{"compound": "interstitial oxygen in an m-HfO₂(001) stack contacted on both sides by Ti₃AlC(001) electrodes", "system": "7.5×10¹³ defects/cm² in monoclinic HfO₂, 7.6 Å from the electrode's outermost atomic layer at interface 1", "method": "HSE06", "remark": "one site in one model; the defect moves or rebonds away from this site; run without spin", "charge state at the electrode Fermi level [e]": -2, "number of electrons donated to the metal gate by the defect, Bader partitioning": -0.48, "length of the shortest bond formed by the O atom, with Hf [Å]": 2.03, "qB(O), the net Bader charge [e]": -1.35}
{"compound": "reaction in which H₂O₂ in water oxidizes the indium–nitrogen bond of the InN model cluster In(OH)₂(H₂O)-NH₂", "system": "extra explicit H2O: 3, etchant: 1 mol/L, reaction type: multistep oxidation", "method": "ωB97M-V/C-PCM//B3LYP-D4", "remark": "this method missed its lab check; the change with temperature is unreliable; probably too high, as this functional overestimates saddles with a long O-O bond; the metal has fewer neighbors than in many solids, so may react far more easily than its film; the metal may hold too few waters; ωB97M-V's barriers on metals are below measured ones", "log10 of the Eyring rate constant per bond (s⁻¹) at 80 °C and 1 M etchant": -8.7}
{"compound": "isolated Mn⁰–Os⁰ atom pair", "system": "lowest-energy state found, zero impact parameter, as a function of c.m. collision energy", "method": "scalar-relativistic ωB97M-V", "remark": "not checked against measurements", "internuclear separation at closest approach for E = 300 eV [Å]": 0.847, "internuclear separation at closest approach for E = 1000 eV [Å]": 0.640, "internuclear separation at closest approach for E = 3000 eV [Å]": 0.4629}
{"compound": "individual Rh atom on an uncovered RuO₂(110) substrate", "system": "before reaction with the surface", "method": "PBEsol", "remark": "the same calculation in r2SCAN+rVV10 missed its lab check; includes a change of the slab's own moment; the slab's magnetism may be an artefact", "adatom adsorption energy vs. free atom, sign chosen so that positive means bound [eV]": 3.98}
{"compound": "gas-phase reaction SiCl3(CH2CH2CH3) + Si(OH)3(Si(OH)3) → Si(OH)3(SiCl2(CH2CH2CH3)) + SiCl(OH)3", "system": "second reactant: a molecular model of an oxygen vacancy, which is an Si-Si bond; surface modeled: silica", "method": "r²SCAN-D4//ωB97X-D3(BJ)", "remark": "not checked against measurements; another of the model's groups binds in the highest saddle, which may lie too low", "activation enthalpy at 298 K relative to the separated reactants on the singlet surface [kJ/mol]": 183.4}
{"compound": "hydroxylated m-ZrO₂(1̄11) with 4.5 bridging OH/nm²", "system": "bis(ethylcyclopentadienyl)ruthenium adsorbed on a full inhibitor layer of (dimethylamino)trimethylsilane (bound by SiMe3(NMe2) + H* → SiC3H9* + C2H7N; 3.0 per nm²), less one molecule per cell,, in-plane cell area 1.33 nm², pressure of the gas 10 Pa", "method": "transition-state theory on optB88-vdW//r²SCAN+rVV10", "remark": "not checked against measurements; with estimated vibrations", "log10 of the equilibrium site occupancy (fraction of sites) by the intact molecule at 250 °C, neglecting reactions": -3.6}
{"compound": "the second intermediate in the aqueous cleavage of the Ge-O bond of Ge(OH)2F-OSiH3 (a cluster model of SiGe's oxide) by HF", "system": "3 further explicit waters, etchant at 1 mol/L, associative path; at this point: adduct", "method": "ωB97M-V/SMD//B3LYP-D4", "Ge-O WBO (bond to leaving group)": 0.64, "IAO-derived charge of the germanium center [e]": 1.78, "q_IAO(leaving O) [e]": -1.00}
{"compound": "the gas-phase reaction ZnI2 → ZnI + I", "method": "ωB97M-V//PBE0-D3(BJ)", "molar reaction enthalpy at 298 K [kJ/mol]": 298.9}